Simulation summary

amorphous multicomponent oxide with In, Ga and Zn cations in a mole ratio of 2:2:1, 28 In atoms, quenched structure 4, no defects by r²SCAN with semicore states (remark: such values missed their lab check, which had only other elements; a learned potential made the glass) -> mean size of the quadrupole coupling C_Q of ¹¹⁵In (over all) 248 MHz, mean size of the quadrupole coupling C_Q of ¹¹⁵In (over the 14 bonded to 5 O) 240 MHz, mean size of the quadrupole coupling C_Q of ¹¹⁵In (over the 12 bonded to 6 O) 245 MHz
amorphous multicomponent oxide with In, Ga and Zn cations in a mole ratio of 1:1:4, non-defective by LAK on r²SCAN geometries (remark: such values missed their lab check, which had only other elements; a learned potential made the glass) -> mean size of the quadrupole coupling C_Q of ¹¹⁵In (mean over 4 quenched samples) 198 MHz, mean size of the quadrupole coupling C_Q of ¹¹⁵In (lowest of 4 quenched samples) 187 MHz, mean size of the quadrupole coupling C_Q of ¹¹⁵In (highest of 4 quenched samples) 213 MHz, scatter (1σ) of the mean size of the quadrupole coupling C_Q of ¹¹⁵In (over 4 quenched samples) 11 MHz